According to HSE06 on r²SCAN geometries, the recoil ejection of Cl from the surface of Si(111), with one H on each top Si atom, then modified (added HCl: 5.2 per nm²) (kick along the outward normal to the Cl atom, which has 1 Cl-Si bond to the surface and is outermost, 1.15 nm² cell at 0 K) (remark: the same calculation in r2SCAN missed its lab check on differences between elements' cohesive energies) has a frozen-atom removal energy (to take neutral Cl far away with every atom frozen) of 4.47 eV.